Formula & Symmetry & System & Method & Remark & Result \\
\hline
formation of CH$_{3}$* and NH$_{2}$* from CH$_{3}$NH$_{2}$* on (10$\bar{1}$1)-oriented hexagonal MoSi$_{2}$ with a terminating Si layer & - & - & harmonic transition-state theory on r2SCAN+rVV10//rev-vdW-DF2 & the same calculation in rev-vdW-DF2 missed its lab check on barriers & decadic logarithm of the forward rate coefficient in s⁻¹ at 200 °C -9.6; decadic logarithm of the forward rate coefficient in s⁻¹ at 300 °C -5.7; decadic logarithm of the forward rate coefficient in s⁻¹ at 400 °C -2.9; log10 of the site-normalized backward rate constant in s⁻¹ at unit coverages, 300 °C -17.2; log₁₀ of the surface reaction probability per collision from the gas phase at 300 °C -10.8 \\
amorphous InGaZnO4 (cooled at 270 K/ps) & - & O atom (neighbours Zn at 2.06 Å (which has 5 O), In at 2.10 Å (5 O), In at 2.14 Å (6 O), In at 2.30 Å (7 O)), defect-free, quenched sample 4, 1 eV broadening, energy scale calibrated to ZnO's measured peak & LAK with a full core hole on r2SCAN geometries & not checked against measurements; a learned potential made the glass & cross section at the 1st of 3 maxima in the O K-edge NEXAFS spectrum 0.97 Mb; O K-edge XAS intensity at the top of peak 2 of 3 (as a cross section) 0.73 Mb; maximum cross-section of the 3rd of 3 peaks in the O K-edge absorption spectrum 0.74 Mb \\
β-Si3N4 & P63/m & Ti on Si's site, net spin 1 μB at charge -1 and 2 μB at charge -2 & DFT-HSE06 & - & charge-state transition level (2-/1-) referenced to the VBM 5.38 eV; charge-state transition level (2-/1-) under the CBM 0.39 eV \\
missing O atom near the interface of amorphous Al$_{2}$O$_{3}$ with amorphous In$_{3}$GaZn$_{2}$O$_{8}$ & - & 3.9 Å into the amorphous In3GaZn2O8 from interface 1, at a site bonded to 1 Ga + 2 In + 1 Zn & TASK & one site in one model; one charge is only metastable; the defect moves or rebonds away from this site; not converged with the cell's size; a charge may be bound only by the small cell; a lower structure may be missing; the same calculation in HSE06 missed its lab check & (+2/+1) charge transition level above the a-In$_{3}$GaZn$_{2}$O$_{8}$ VBM 3.33 eV \\
yttrium–cesium neutral-atom pair in isolation & - & lowest electronic state found, positive if the Cs end is positive & scalar-relativistic r2SCAN & - & electric dipole moment μ(r = 2.4 Å) 3.81 D; electric dipole moment μ(r = 2.6 Å) 4.94 D; electric dipole moment μ(r = 2.8 Å) 5.68 D; electric dipole moment μ(r = 3 Å) 6.15 D; electric dipole moment μ(r = 3.25 Å) 6.64 D \\
hydrogenated amorphous silicon, with 10% H (modelled as H12Si108) & - & one Ar atom, at one cell's bottleneck, in a ring of 11 Si atoms, centred 1.8 Å from the nearest atom of the undisturbed glass, closest contact Ar to H 2.40 Å, at the transition state & r2SCAN+rVV10 & a learned potential made the glass; bonds of the glass change & net charge on the Ar atom by Bader partitioning -0.10 e; largest single-atom displacement of the glass network 2.06 Å; ΔE$_{strain}$ of the amorphous host 2.41 eV \\
Pca21-phase HfO$_{2}$ with tin on 6.25% of its cation sites and charge-uncompensated vacancies on 3.12% of its O sites & - & stress-free, one quasi-random Hf30Sn2O62 cell, uniform polarization reversal with the polar and spacer layers swapping roles & HSE06 on r2SCAN+rVV10 geometries & not checked against measurements; may be too low, as this method's own top may lie elsewhere; another path to the same state is lower & ΔE$_{sw}$ (switching barrier) 55.1 meV per formula unit \\
amorphous SiO$_{2}$ with a surface OH density of 4.1 nm⁻² & - & band of the skeletal bend at N bonded to two C and Si (mixed with the skeletal bend at Si bonded to two C, N and O; one mode per cell) at the reacting site after the step O-H* + SiMe3(NMe2) → O-SiMe2(NMe2)* + CH4, 1.5 nm² cell & r2SCAN+rVV10 & such values missed their lab check in r2SCAN+rVV10; one small patch, and a learned potential made the glass; noisy force constants; the product may have lower forms; less sure, as it couples to atoms that were held & wave number (harmonic) 435 cm⁻¹; harmonic wavenumber ν̃ of the deuterated analogue (D instead of H) 379 cm⁻¹ \\
amorphous indium gallium zinc oxide with an atomic ratio of In:Ga:Zn = 5:1:3 & - & O atom (bonded to 2 In and 1 Zn; to 2 In, 1 Ga and 1 Zn without the defect; 3.64 Å from the defect) at interstitial H (charge +1; as a hydroxyl; nearest metals In at 2.5 Å, In at 2.7 Å, Zn at 2.8 Å, In at 2.9 Å and In at 3.0 Å) & LAK on r2SCAN geometries & such values missed their lab check; a learned potential made the glass & nuclear quadrupole coupling constant C_Q of ¹⁷O 2.81 MHz \\
the Ni adatom on Ni/Si-terminated fluorite NiSi2(331) & - & ideal cut, lowest-energy termination & r2SCAN + transition-state theory with r2SCAN vibrations & this method missed its lab check on pure metals' adatoms; which defect holds an off-stoichiometry is unsure; a lower path may exist; this ideal face wouldn't be stable in equilibrium & lg(δD) for surface mass transport, δD in cm³/s, T = 100 °C, across [$\bar{1}$10], stoichiometric crystal -58.3; lg(δD) for surface mass transport, δD in cm³/s, T = 300 °C, across [$\bar{1}$10], stoichiometric crystal -40.4; lg(δD) for surface mass transport, δD in cm³/s, T = 400 °C, across [$\bar{1}$10], stoichiometric crystal -35.4 \\
gas-phase dissociation Si(vinyl)Cl2 → Si(vinyl)Cl + Cl & - & - & B2GP-PLYP-D3(BJ)//ωB97X-D3(BJ) & not checked against measurements & bond strength (BDE, 0 K) 3.23 eV \\
inward migration of O at the Al$_{3}$Ti(110) surface with Al termination & - & the most weakly bound atom of an adsorbed layer of 5.7 O atoms/nm² (4 per cell), with the others left on the surface, from its most stable site on the surface to that up to 2.15 Å deep & rev-vdW-DF2 + harmonic transition-state theory & not checked against measurements; metastable, as a structure with another adatom moved lies lower; the saddle leads to a state with another adatom moved & log₁₀(k/s⁻¹) at 200 °C 5.8; log₁₀(k/s⁻¹) at 300 °C 7.1; log₁₀(k/s⁻¹) at 400 °C 8.0 \\
Al(CH$_{2}$CHCH$_{2}$)I$_{2}$ adsorbed on RhAl(110) exposing both Al and Rh atoms & - & - & rev-vdW-DF2 & some starts fell apart, so it may be short-lived & Al–C bond length in the adsorbate 2.02 Å; max. Al-I bond length (adsorbate) 2.92 Å \\
an O vacancy in a stack of amorphous HfO2 between TaN(001) electrodes with 4.8 more O per nm² & - & 2.0 Å from the electrode's outer plane at interface 2, at a site bonded to 2 Hf + 1 Ta, 8.0×10¹³ per cm² & DFT-PBEsol & one site in one model; the defect moves or rebonds away from this site; not checked against measurements & E$_{form}$ (E$_{F}$ = electrode Fermi level, μ referenced to molecular O$_{2}$) 5.00 eV; reaction energy for O scavenging from this site by an existing N vacancy in the electrode (negative = exothermic) 3.06 eV; interface segregation energy of O from this site, nearer interface (negative if favourable) 2.51 eV \\
O_Ti defect 3.8 Å beneath the Si/Ti-terminated (0001) surface of Ti$_{5}$Si$_{3}$ & - & O relaxes off the site & rev-vdW-DF2 & this method missed its lab check on pure metals & substitution energy of O for Ti (O referenced to gas-phase H$_{2}$O minus H$_{2}$, Ti to solid Ti) 2.47 eV \\
dissociation step *Ru(C2H5)F4 → *RuF4 + *C2H5 on the (0001) facet of Ru & - & - & harmonic transition-state theory on optB88-vdW//rev-vdW-DF2 & the same calculation in rev-vdW-DF2 missed its lab check on barriers; the saddle has no imaginary mode on a rigid slab; further bonds break past the saddle & decadic logarithm of the forward rate coefficient in s⁻¹ at 200 °C 8.6; decadic logarithm of the forward rate coefficient in s⁻¹ at 300 °C 9.3; decadic logarithm of the forward rate coefficient in s⁻¹ at 400 °C 9.9; log10 of the site-normalized backward rate constant in s⁻¹ at unit coverages, 300 °C 7.7 \\
SiO2 on Si(001) (model 3) & - & O atom (bonded to 2 Si at 1.61 Å with an angle of 144°; 5.7 Å into the amorphous SiO2 from the interface) in a stack & r2SCAN ΔSCF on HSE06 geometries & atoms' shifts narrowly missed their lab check; one small model of the interface & O 1s binding energy shift relative to the average inside the amorphous SiO$_{2}$ -0.01 eV \\
Cu & No. 225 & in shear on (110) along [001], other stresses relaxed & DFT-r2SCAN & not checked against measurements; approximate; only a few wavevectors were tested & Cauchy stress at the first lattice instability (elastic type) 13.7 GPa; γ$_{eng}$ at first instability 17.5 % \\
zircon-type HfSiO$_{4}$ & - & vacancy on the O sublattice ($\mathrm{V_{O}}$), net spin 0 μB at charge +2 and 1 μB at charge +1 & DD-r2SCAN & one charge is never the lowest (negative U); one vibration describes it poorly; such values missed their lab check & S (q = +2, from the q = +1 geometry) 39; 1D effective phonon energy ħΩ, charge +2, +2/+1 CCD 69 meV; S (q = +1, from the q = +2 geometry) 47; 1D effective phonon energy ħΩ, charge +1, +2/+1 CCD 44 meV; spectral width of the emission at T = 0 K (e⁻ capture, initial q = +2) 0.41 eV; full width at half maximum of the emission band at 0 K for hole capture at charge +1 0.58 eV \\
amorphous HfO$_{2}$ with 6.7 F per nm², with adsorbed CH$_{4}$ & - & coverage 0.84 per nm², intact & r2SCAN+rVV10 & one small patch, and a learned potential made the glass; the surface is metastable, as it has a lower form & deformation energy of the substrate 0.02 eV; E(adsorbate in adsorbed geometry) − E(relaxed free adsorbate) 0.01 eV; interaction energy of the strained adsorbate and surface in the distortion/interaction analysis -0.34 eV; change in nonlocal dispersion energy on adsorption -0.15 eV; ZPE change on adsorption 0.04 eV; highest adsorbate harmonic frequency 3157 cm⁻¹ \\
5-atom molybdenum nucleus on the clean GaN(10$\bar{1}$0) surface & - & lowest form found, unreacted with the surface & r2SCAN+rVV10 & this method missed its lab check; rests on an intact structure that is metastable against reacting with the surface & single-atom removal energy, referenced to an isolated adatom on the surface 1.97 eV; E_3 + E_2 − E$_{N}$ (adsorbed clusters, N the total number of atoms) 1.90 eV \\
4H-SiC & P63mc & Mg on Si's site next to interstitial H, 4H polytype, charge 0, spin 1/2, on the quasi-cubic site of Si, about C1 symmetry, nucleus: H with 1 C at 1.08 Å and 1 Mg at 1.75 Å, part of the defect, 3.04 Å from the atom with the most spin & r2SCAN on HSE06 geometries & - & isotropic component of the ¹H hyperfine tensor -0.13 MHz; axial component b of the ¹H hyperfine tensor (with A∥ = a + 2b) 1.43 MHz; net spin within the atom's Voronoi cell 0.004 electrons \\
aqueous cleavage of the Si-O bond of Si(OSi(OH)3)2F-OSi(OH)3 (a cluster model of SiO2) by F⁻ & - & 3 further explicit waters, etchant at 1 mol/L, associative path & ωB97M-V/C-PCM//B3LYP-D4 & this method missed its lab check & ΔG of the reactant complex vs. separated reactants (25 °C) -22.9 kJ/mol; Gibbs free energy of the intermediate (adduct) relative to the separated reactants at 25 °C 7.6 kJ/mol; G$_{rel}$(TS2) at 25 °C (Si–O bond rupture, isolated reactants = 0) 49.5 kJ/mol; G(product complex) − G(separated reactants) at 25 °C 11.6 kJ/mol \\
H/Si(001)-(2×1), H-covered everywhere but the reaction site & - & reaction Br* + H* → HBr(g) (recombinative desorption) at neighbouring atoms of two dimers in one row (Ge-Br and Ge-H), 2.36 nm² cell & rev-vdW-DF2//r2SCAN+rVV10 & r2SCAN+rVV10 missed its lab check on barriers; no saddle was found & forward reaction barrier, E$_{a}$,fwd 2.42 eV \\
hydroxylated α-Al2O3(0001), with 15.3 bridging OH per nm² & - & band of the O-H stretch of OH bonded to two Al and Hf (one mode per cell) at the reacting site after the step O-H* + Hf(OMe)4 → O-Hf(OMe)3* + MeOH, 1.4 nm² cell & r2SCAN+rVV10 & the product may have lower forms & average length of the stretching bonds 0.968 Å; axial component of the bond's Cartesian interatomic force constant 46.0 eV/Å² \\
organosilicate glass (SiCOH) in porous form (methyl:Si = 2:3, cell formula Si$_{27}$C$_{18}$O$_{45}$H$_{54}$) & - & reaction Si-CH3 + H2O → Si-OH + CH4 of one molecule with one Si-CH3 bond, at one 1.84 Å bond picked for a low transition state, with the attacked Si bonded to 3 O and 1 C, and the leaving C to 3 H and 1 Si at angles of 110°, 111° and 111° to the bond & rev-vdW-DF2 on r2SCAN+rVV10 geometries & barely checked against measurements; the glass is a bond-switching model; probably about 0.2 eV too low, to judge by coupled cluster on molecules & E$_{a}$ (from the molecule's lowest state next to the bond) 1.83 eV \\
amorphous indium gallium zinc oxide with an atomic ratio of In:Ga:Zn = 1:3:2 & - & O atom (neighbours Ga at 1.85 Å (which has 4 O), Ga at 1.86 Å (4 O), In at 2.30 Å (6 O); 2.38 Å from the defect) at an O vacancy (charge 0; the missing O was bonded to 1 In and 3 Ga; nearest metals Ga at 1.4 Å, Ga at 1.5 Å, Ga at 2.4 Å, In at 2.4 Å and Ga at 3.2 Å) & LAK ΔSCF on r2SCAN geometries & not checked against measurements; a learned potential made the glass & O 1s chemical shift in binding energy, referenced to the average of all O sites in the defect-free film 0.68 eV \\
reaction Rh(EtCp)(CO)2* → Rh(EtCp)(CO)* + CO* on Rh(111) & - & - & r2SCAN+rVV10//rev-vdW-DF2 & this method puts whole depositions too far uphill; the slab's lower magnetic state isn't used & reaction energy at infinite separation of the adsorbed species -0.57 eV \\
t-phase Hf$_{0.5}$Zr$_{0.5}$O$_{2}$ (P42/nmc) with 12.5% Cr (cation-site basis) and 3.12% compensating O vacancies (O-site basis) & - & stress-free, one quasi-random Hf14Zr14Cr4O62 cell & r2SCAN+rVV10 & not checked against measurements; the tetragonal cell is distorted, and is tetragonal only on average & orientationally averaged ε$_{∞}$ 5.01 \\
Ti & P63/mmc & randomly placed interstitial C atoms, 12.0 per 100 lattice sites, atoms at rest, averaged over directions & r2SCAN + Kubo-Greenwood on PBEsol geometries & not checked against measurements & electrical resistivity in the T → 0 limit 151 micro-ohm cm; ratio of residual resistivity ρ$_{0}$ to defect content 13 μΩ cm per % of sites \\
(111) facet of MgO, hydroxylated to 13.1 bridging OH per nm² & - & O atom (bonded to O and 3 Mg of the surface) of reacted atomic O (turned into HO2 (with OH from the slab, on Mg)), coverage 1.09 per nm² & r2SCAN ΔSCF on r2SCAN+rVV10 geometries & not checked against measurements; other products may be lower; less sure, as electrons probably drifted into a level that the hole pulls down & ΔBE(O 1s) vs. gas-phase H$_{2}$O (reference O bonded to 2 H) -5.00 eV; final-state relaxation contribution to the O 1s chemical shift from oxygen bonded to 2 hydrogen atoms in the free H$_{2}$O molecule -2.82 eV \\
gas-phase dissociative ionization e⁻ + BCl(NMe2)2 → BCl(NMe2) + NMe2⁺ + 2 e⁻ & - & - & B2GP-PLYP-D3(BJ)//ωB97X-D3(BJ) & not checked against measurements; a ground state's spin is unsure; the ion is taken intact, though it has a lower isomer & thermodynamic energy threshold E$_{thr}$ at 0 K 13.52 eV \\